{"compound": "S2V", "system": "2D slab, two monolayers stacked with a 180° twist, sulfur above sulfur", "method": "DFT-LDA", "total magnetic moment per atom [Bohr magnetons per atom]": 0.00}